First-principles data

With r2SCAN+rVV10, we obtain for an N atom (bonded to 2 N) of gaseous 1,3-diisopropyltriazene (Htriaz) (single molecule in vacuum) a shortest bond length N-N of 1.25 Å and a longest bond length N-N of 1.34 Å.